When a Ga atom (bonded to 5 O at 1.83 to 2.25 Å) in am-Ga2O3 (defect-free, melt-quenched sample 5) is calculated with r2SCAN with semicore states (remark: such values missed their lab check; a learned potential made the glass), the ⁷¹Ga C_Q is -22.3 MHz.
We ran HSE06 on r2SCAN geometries on a Ga atom (bonded to 4 O; 3.83 Å from the defect) at interstitial H (charge -1; as a hydroxyl; nearest metals Ga at 2.4 Å, In at 2.6 Å, Ga at 2.7 Å, Ga at 2.9 Å and Ga at 2.9 Å) in non-crystalline In-Ga oxide of metal composition In:Ga = 1:5 (remark: such values missed their lab check; a learned potential made the glass; metals trap two of the electrons, and in HSE06 such forms are almost never as stable as charge +1) and found that its ⁷¹Ga C_Q is 12.3 MHz.
We ran HSE06 on r2SCAN geometries on a Ga atom (neighbours O at 1.83, 1.90, 1.91 and 1.94 Å; H at 1.74 Å; nearest metal In at 3.08 Å; 1.74 Å from the defect) at an O vacancy holding one H (charge +1; as H on metal; the missing O was bonded to 2 In and 2 Ga; nearest metals In at 2.1 Å, Ga at 2.2 Å, Ga at 2.4 Å, In at 2.5 Å and Zn at 2.9 Å) in amorphous indium gallium zinc oxide with an atomic ratio of In:Ga:Zn = 2:3:1 (remark: such values missed their lab check; a learned potential made the glass) and found that its ⁷¹Ga C_Q is 24.0 MHz and its electric field gradient asymmetry parameter is 0.22.
When a Ga atom (bonded to 4 O; to 5 O without the defect; 3.34 Å from the defect) at interstitial H (charge +1; as a hydroxyl; nearest metals Ga at 2.4 Å, Zn at 2.4 Å, Ga at 2.6 Å, Ga at 3.1 Å and Ga at 3.3 Å) in non-crystalline Ga-Zn oxide of metal composition Ga:Zn = 2:1 is calculated with r2SCAN (remark: such values missed their lab check; a learned potential made the glass; the sign means little, as η is near 1), the ⁷¹Ga C_Q is -6.4 MHz and the electric field gradient asymmetry parameter is 0.91.
When a Ga atom (bonded to 4 O; 3.40 Å from the defect) at an O vacancy (charge 0; the missing O was bonded to 1 Ga and 2 Zn; nearest metals Ga at 1.4 Å, Zn at 1.5 Å, Zn at 1.8 Å, Ga at 3.3 Å and Ga at 3.4 Å) in non-crystalline Ga-Zn oxide of metal composition Ga:Zn = 1:1 is calculated with r2SCAN (remark: such values missed their lab check; a learned potential made the glass), the ⁷¹Ga C_Q is 13.5 MHz and the electric field gradient asymmetry parameter is 0.80.
We ran r2SCAN on a Ga atom (bonded to 4 O; to 5 O without the defect; 3.43 Å from the defect) at an O vacancy holding one H (charge -1; as H on metal; the missing O was bonded to 1 Ga and 2 Zn; nearest metals Zn at 1.3 Å, Zn at 2.0 Å, Ga at 2.7 Å, Ga at 3.2 Å and Ga at 3.4 Å) in non-crystalline Ga-Zn oxide of metal composition Ga:Zn = 1:2 (remark: such values missed their lab check; a learned potential made the glass; metals trap two of the electrons, and in HSE06 such forms are almost never as stable as charge +1; the sign means little, as η is near 1) and found that its ⁷¹Ga C_Q is 28.9 MHz and its electric field gradient asymmetry parameter is 0.98.
When a Ga atom (bonded to 4 O; to 5 O without the defect; 2.46 Å from the defect) at an O vacancy holding one H (charge -1; as H on metal; the missing O was bonded to 2 Ga and 2 Zn; nearest metals Ga at 1.6 Å, Zn at 1.7 Å, Zn at 2.0 Å, Ga at 2.5 Å and Zn at 3.4 Å) in amorphous InGaZnO4 (cooled at 3 K/ps) is calculated with LAK on r2SCAN geometries (remark: such values missed their lab check; a learned potential made the glass; it may ionize in a larger cell; metals trap two of the electrons, and in HSE06 such forms are almost never as stable as charge +1), the ⁷¹Ga C_Q is 18.0 MHz.
When a Ga atom (neighbours O at 1.83, 1.88, 1.89 and 1.91 Å; nearest metal Ga at 3.00 Å; 2.52 Å from the defect) at an O vacancy (charge +2; the missing O was bonded to 3 Ga; nearest metals Ga at 2.2 Å, Ga at 2.5 Å, Ga at 2.6 Å, Ga at 3.1 Å and Zn at 3.1 Å) in amorphous Ga-Zn oxide (Ga:Zn = 5:1) is calculated with r2SCAN (remark: such values missed their lab check; a learned potential made the glass), the ⁷¹Ga C_Q is 58.9 MHz and the electric field gradient asymmetry parameter is 0.13.
When a Ga atom (bonded to 6 O; 3.65 Å from the defect) at interstitial H (charge -1; as H on metal; nearest metals Ga at 1.7 Å, In at 2.3 Å, Ga at 2.9 Å, Ga at 3.2 Å and In at 3.3 Å) in non-crystalline In-Ga oxide of metal composition In:Ga = 3:1 is calculated with r2SCAN (remark: such values missed their lab check; a learned potential made the glass; usually not the lowest form at this charge), the ⁷¹Ga C_Q is 12.6 MHz and the electric field gradient asymmetry parameter is 0.73.
When a Ga atom (bonded to 4 O; 3.65 Å from the defect) at an O vacancy (charge 0; the missing O was bonded to 1 In, 1 Ga and 2 Zn; nearest metals Zn at 1.7 Å, In at 1.7 Å, Zn at 1.8 Å, Ga at 2.4 Å and Ga at 3.6 Å) in amorphous In-Ga-Zn oxide (In:Ga:Zn = 1:4:1) is calculated with r2SCAN (remark: such values missed their lab check; a learned potential made the glass), the ⁷¹Ga C_Q is 24.0 MHz and the electric field gradient asymmetry parameter is 0.58.
We ran LAK on r2SCAN geometries on a Ga atom (bonded to 5 O at 1.87 to 2.13 Å) in amorphous In-Ga oxide (In:Ga = 1:2) (defect-free, quenched sample 3) (remark: such values missed their lab check; a learned potential made the glass) and found that its ⁷¹Ga C_Q is -17.8 MHz.
We ran HSE06 on r2SCAN geometries on a Ga atom (bonded to 4 O; 3.38 Å from the defect) at an O vacancy holding two H (charge 0; as two H on metals; the missing O was bonded to 1 Ga and 3 Zn; nearest metals Ga at 1.6 Å, Zn at 2.1 Å, Zn at 2.2 Å, Zn at 2.7 Å and Zn at 3.4 Å) in amorphous indium gallium zinc oxide with an atomic ratio of In:Ga:Zn = 1:3:6 (remark: such values missed their lab check; a learned potential made the glass) and found that its ⁷¹Ga C_Q is -10.1 MHz.
We ran LAK on r2SCAN geometries on a Ga atom (bonded to 4 O; 3.13 Å from the defect) at interstitial H (charge +1; as a hydroxyl; nearest metals Ga at 2.3 Å, Ga at 2.4 Å, Zn at 2.5 Å, Zn at 2.9 Å and Ga at 3.1 Å) in amorphous indium gallium zinc oxide with an atomic ratio of In:Ga:Zn = 1:3:2 (remark: such values missed their lab check; a learned potential made the glass; includes a lasting rearrangement of the glass) and found that its ⁷¹Ga C_Q is -18.7 MHz.
When a Ga atom (neighbours O at 1.86, 1.88, 2.00 and 2.01 Å; H at 1.90 Å; nearest metal In at 3.17 Å; 1.9 Å from the defect) at an O vacancy holding one H (charge +1; as H on metal; the missing O was bonded to 2 In and 1 Ga; nearest metals Ga at 2.0 Å, In at 2.1 Å, In at 2.2 Å, In at 3.4 Å and In at 3.6 Å) in non-crystalline In-Ga oxide of metal composition In:Ga = 2:1 is calculated with r2SCAN (remark: such values missed their lab check; a learned potential made the glass; includes a lasting rearrangement of the glass; the sign means little, as η is near 1), the ⁷¹Ga C_Q is 11.0 MHz and the electric field gradient asymmetry parameter is 0.96.
We ran r2SCAN on a Ga atom (bonded to 5 O; 2.56 Å from the defect) at interstitial H (charge -1; as a hydroxyl; nearest metals Ga at 2.6 Å, In at 2.7 Å, In at 2.8 Å, In at 3.0 Å and In at 3.4 Å) in amorphous indium gallium zinc oxide with an atomic ratio of In:Ga:Zn = 3:2:1 (remark: such values missed their lab check; a learned potential made the glass; it may ionize in a larger cell; metals trap two of the electrons, and in HSE06 such forms are almost never as stable as charge +1) and found that its ⁷¹Ga C_Q is -27.2 MHz and its electric field gradient asymmetry parameter is 0.36.
When a Ga atom (bonded to 4 O at 1.82 to 1.89 Å) (the higher in coupling of 2 such) in amorphous indium gallium zinc oxide with an atomic ratio of In:Ga:Zn = 3:1:1 (defect-free, melt-quenched sample 8) is calculated with LAK on r2SCAN geometries (remark: such values missed their lab check; a learned potential made the glass), the ⁷¹Ga C_Q is 14.7 MHz.
We ran LAK on r2SCAN geometries on a Ga atom (bonded to 4 O at 1.79 to 1.95 Å) in amorphous indium gallium zinc oxide with an atomic ratio of In:Ga:Zn = 5:1:6 (defect-free, melt-quenched sample 6) (remark: such values missed their lab check; a learned potential made the glass) and found that its ⁷¹Ga C_Q is 21.1 MHz.
When a Ga atom (bonded to 5 O at 1.84 to 2.02 Å) in non-crystalline In-Ga oxide of metal composition In:Ga = 1:1 (defect-free, melt-quenched sample 5) is calculated with r2SCAN with semicore states (remark: such values missed their lab check; a learned potential made the glass; the sign means little, as η is near 1), the ⁷¹Ga C_Q is -9.4 MHz.
We ran HSE06 on r2SCAN geometries on a Ga atom (bonded to 5 O; 3.97 Å from the defect) at interstitial H (charge -1; as H on metal; nearest metals Zn at 1.7 Å, Zn at 1.8 Å, In at 3.0 Å, Ga at 3.0 Å and In at 3.2 Å) in amorphous In-Ga-Zn oxide (In:Ga:Zn = 2:1:2) (remark: such values missed their lab check; a learned potential made the glass; usually not the lowest form at this charge; the sign means little, as η is near 1) and found that its ⁷¹Ga C_Q is -17.0 MHz.
When a Ga atom (bonded to 4 O; 3.05 Å from the defect) at interstitial H (charge -1; as a hydroxyl; nearest metals Ga at 2.3 Å, Zn at 2.4 Å, In at 3.0 Å, Ga at 3.1 Å and In at 3.1 Å) in amorphous In-Ga-Zn oxide (In:Ga:Zn = 1:1:2) is calculated with LAK on r2SCAN geometries (remark: such values missed their lab check; a learned potential made the glass; it may ionize in a larger cell; metals trap two of the electrons, and in HSE06 such forms are almost never as stable as charge +1; the sign means little, as η is near 1), the ⁷¹Ga C_Q is -13.8 MHz.